- GaIn3N4 in #156, +1.6% strain along [0001], no Poisson relaxation: hybrid DFT (HSE06) calculated lowest direct band-gap energy E_dir 0.731 eV
- zinc-blende ZnS in F-43m: PBE0@PBE calculated lowest direct band-gap energy E_dir 4.150 eV; vs experiment: band gap 3.54 eV (sphalerite, 298 K)
- LuO7ScSi2 in #5, at 8 GPa: SevenNet-0+D3(BJ) (machine-learned potential) atomic volume 11.4 Å³ per atom
- PdSi2Ti in #26, (100)-plane biaxial strain: -1%: RPBE calculated band-gap energy 0.00 eV
- BiNaO6Sn2 in #99: MACE-MPA-0 (machine-learned potential) atomic volume 14.9 Å³ per atom
- CdTe3Zn2 in #156: PET-OMAD-S (machine-learned potential) bulk modulus B 45 GPa
- GePt2 in #194: DFT (LDA) (remark: doubtful: it relaxed to a cell whose proportions differ from the given one's by over 8%) density of states within about 0.2 eV of the Fermi energy 0.690 states/eV per atom
- Gd3Pd2SiAs2 in Cmcm: PBE+U magnetization M 2.69 Bohr magnetons per atom